We ran r²SCAN+U and HSE06 on AlTiO3 (P1) and found that its electronic permittivity is 4.49, its ionic permittivity is 9.43, its refractive index is 2.12, its birefringence is 0.343, its reflectance below the gap is 0.129 and its electronic polarisability is 6.19 Å³ per formula unit.